PET-OMAD-S (machine-learned potential) gives Ga substituting for Au in CaAu2In (Fm-3m) (1 in 16) a substitutional energy of 0.42 eV.
r2SCAN gives a neutral Pd interstitial in PdTl2F5 (P4/mmm) (32-atom cell) an electronic DOS in a window of about ±0.4 eV centered on the Fermi energy of 0.204 states/eV per atom.
r2SCAN predicts that tetragonal ScNiGa5 (P4/mmm) has a lattice parameter a of 4.142 Å and a lattice parameter c of 6.516 Å.
HSEsol predicts that tetragonal Ag5F4Br (I4/m) has a calculated min. direct gap of 1.846 eV.
PBEsol predicts that Li3CuAgO4 (Cm) has a volumetric mass density of 4.532 g cm⁻³, a mean NN distance of 1.934 Å, a lattice parameter a of 10.36 Å, a lattice parameter b of 2.855 Å, a lattice parameter c of 7.184 Å and a conventional-cell β of 118.0 deg.
optB88-vdW gives orthorhombic Li6Be3Si2Ge (Imm2) a volume per atom of 12.1 Å³/atom.
vdW-DF3-opt1 gives Ag substituting for Mg in MgZrIn6 (P4/mmm) (1 in 4) (remark: doubtful: it includes the strain energy of another functional's geometry) a substitutional energy of 0.58 eV.
PBEsol predicts that orthorhombic LaCoC2(010) surface (Amm2) (11.3 Å thick) has a surface formation energy of 1.96 J/m2.
r2SCAN predicts that trigonal TiV5S6 (P-31m) has a volumetric mass density of 5.062 g cm⁻³, a mean NN distance of 2.389 Å, a lattice parameter a of 5.540 Å, a lattice parameter c of 6.109 Å, an average distance between Ti and its 6 nearest neighbours of 2.419 Å and an average distance between V and its 6 nearest neighbours of 2.392 Å.
WC predicts that the (100) surface of TaZn8 (I4/mmm) (4.1 Å film) has a workfunction of 3.79 eV.
r2SCAN+rVV10 gives Au (Im-3m) an electronic DOS in a window of about ±0.4 eV centered on the Fermi energy of 0.263 states/eV per atom.
TASK predicts that a two-dimensional structure of AsP3 (remark: doubtful) has an ionization energy of 5.91 eV.
HSE06 gives a (001)-oriented slab of WCr (approx. thickness: 13 Å, orientation: {110} (parent cubic basis)) a calculated band-gap energy of 0.00 eV.
r2SCAN gives cubic WPt12(001) surface (Im-3) (11.1 Å thick) a mean NN distance of 2.635 Å, a separation of the film's two opposite outermost atomic planes of 9.865 Å and a shortest interatomic distance d_min of 2.609 Å.
HISS predicts that monoclinic CsAuSe3(110) surface (C2/c) (11.0 Å thick) has an electron affinity (EA) of 3.19 eV.
LDA gives monoclinic NbPt3 (P21/m) an electronic DOS in a window of about ±0.4 eV centered on the Fermi energy of 0.529 states/eV per atom.
HISS+SOC gives trigonal MgCd2S2Te(11-20) surface (P3m1) (8.5 Å thick) an ionization energy of 6.12 eV.
HSE06 gives rhombohedral BaNiSn2(11-20) surface (R-3m) (6.5 Å thick) a calculated band-gap energy of 0.00 eV.
PET-OMat-S (machine-learned potential) predicts that zirconium incorporated on the yttrium sublattice (ZrY) in monoclinic YHOS (P21/m) (on 1 of 8 sublattice sites) has a substitutional energy of 1.53 eV.
As measured, Mn3C (Pnma) has a formation enthalpy of -15.1 kJ/mol (298 K). r2SCAN predicts that Mn3C (Pnma) (remark: doubtful: it includes the strain energy of another functional's geometry) has a formation energy of 0.22 eV/atom.
PBEsol gives orthorhombic Ba2Ga4PSe7 (C222) (near pair) (remark: doubtful: the moment doesn't fit the electron count, so bands are partly filled on this k-mesh) a total spin magnetic moment of the cell of 1.387 Bohr magnetons and a max. atomic spin moment m_s of 0.276 Bohr magnetons.
vdW-DF-cx gives tetragonal Mg2SnSiP4(100) surface (I-4) (14.5 Å thick) an electron affinity (EA) of 3.87 eV.
r2SCAN gives a neutral Pd-on-Ga antisite in Y2Pd2Ga (P4/mbm) (30-atom cell) an electronic DOS in a window of about ±0.4 eV centered on the Fermi energy of 0.535 states/eV per atom.
LDA gives a neutral oxygen interstitial (O_{i}) in monoclinic Ga7AlAs2Sb6 (Cm) (32 atoms per supercell) a calculated HOMO-LUMO energy gap ΔE_HL of 0.029 eV.